Calculated properties

Crystal  Space group  System  Functional  Surface energy [J/m2]
In3Al2P5  R3m  (11-20) surface, 4.1 Å film  DFT-PBE  0.52